RbFeF4 (rubidium tetrafluoroferrate(III)) (P4/mmm, #123) by r²SCAN+U → net magnetization 0.00 Bohr magnetons per atom
LaPt4Ga6 (P-6m2) by r²SCAN+rVV10 → net magnetization 0.00 Bohr magnetons per atom
HfV2O6 (Pbcn) by HSE06 (remark: the magnetic order is undecided) → net magnetization 0.22 Bohr magnetons per atom
RbIn7 (R-3m) by r2SCAN → net magnetization 0.00 Bohr magnetons per atom
Cu6Au (R-3m, #166) by r2SCAN → net magnetization 0.00 Bohr magnetons per atom
Sc2NiGe (P2_1/m, #11) by r2SCAN → net magnetization 0.00 Bohr magnetons per atom
SnNbO4 (C2/c, #15) by HSE06 → net magnetization 0.00 Bohr magnetons per atom
ZrSiSe (zirconium silicon selenide) (P4/nmm, #129) by r2SCAN → net magnetization 0.00 Bohr magnetons per atom
Sc5SiTe4 (I4/m) by r²SCAN+rVV10 (remark: the magnetic order is undecided) → net magnetization 0.07 Bohr magnetons per atom
Zn8Ge8Te7SeO48 (P312, #149) by r²SCANh → net magnetization 0.00 Bohr magnetons per atom
InMoO3 (P2_1/m, #11) by r²SCAN+U+rVV10 → net magnetization 0.00 Bohr magnetons per atom
AuSc3O6 (P-1, #2) by r²SCAN+rVV10 → net magnetization 0.00 Bohr magnetons per atom
Co7Pd24As (Pm-3m) by r2SCAN → net magnetization 0.69 Bohr magnetons per atom
Ag2SnSe2S (Cmc2_1, #36) by r²SCANh → net magnetization 0.00 Bohr magnetons per atom
GdCuZn2 (Cmcm, #63) by r²SCAN+rVV10 → net magnetization 1.88 Bohr magnetons per atom
La36NbW5O72 (P-1) by r2SCAN (remark: the magnetic order is undecided) → net magnetization 0.01 Bohr magnetons per atom
B2S2O9 (C2, #5) by r²SCAN+rVV10 → net magnetization 0.00 Bohr magnetons per atom
Cu2WSe4 (copper tungsten selenide) (I-42m, #121) by r²SCAN+rVV10 → net magnetization 0.00 Bohr magnetons per atom
CuInSnSe4 (I-4, #82) by HSE06+D3 → net magnetization 0.00 Bohr magnetons per atom
Sc2Sn3O9 (P6_3/mcm, #193) by r2SCAN → net magnetization 0.00 Bohr magnetons per atom
Rb2Ba6Sb5HO (I4/mcm, #140) by r²SCAN+rVV10 → net magnetization 0.00 Bohr magnetons per atom
TiSnO4 (P-42_1m, #113) by r²SCAN+U → net magnetization 0.00 Bohr magnetons per atom
SrPd6HgBi4 (P-1) by r2SCAN → net magnetization 0.00 Bohr magnetons per atom
Zr5N2 (C2/c, #15) by r²SCAN+rVV10 → net magnetization 0.00 Bohr magnetons per atom
Pd5Se (C2/m) by r2SCAN → net magnetization 0.00 Bohr magnetons per atom
BaSiP2 (I-42d, #122) by r²SCAN+rVV10 → net magnetization 0.00 Bohr magnetons per atom
PbNiF6 (R-3, #148) by HSE06 → net magnetization 0.00 Bohr magnetons per atom
Mg16Ga8SbP7N32 (Cm, #8) by r²SCANh → net magnetization 0.00 Bohr magnetons per atom
Y7ScMo8F48 (R-3, #148) by r²SCAN+U (remark: the magnetic order is undecided) → net magnetization 0.00 Bohr magnetons per atom
CrFe11Si4 (P4mm, #99) by r2SCAN (remark: the magnetic order is undecided) → net magnetization 0.00 Bohr magnetons per atom
Sr7Cu16TiO24 (C2) by r²SCAN+U (remark: the magnetic order is undecided) → net magnetization 0.04 Bohr magnetons per atom
PtAg3 (Pm-3m, #221) by r2SCAN → net magnetization 0.00 Bohr magnetons per atom